Calculated properties

gaseous Mn(OH)(Me-amd), name: (N,N'-dimethylacetamidinato)(hydroxo)manganese; binary-encounter-Bethe (BEB) theory on G0W0 levels//ωB97X-D3(BJ) (remark: not checked against measurements); 50 eV total electron ionisation (EI) cross-section: 20.0 Å²; 70 eV total electron ionisation (EI) cross-section: 21.5 Å²; 100 eV total electron ionisation (EI) cross-section: 21.4 Å²; 200 eV total electron ionisation (EI) cross-section: 17.6 Å²; 500 eV total electron ionisation (EI) cross-section: 10.7 Å²; 1000 eV total electron ionisation (EI) cross-section: 6.62 Å²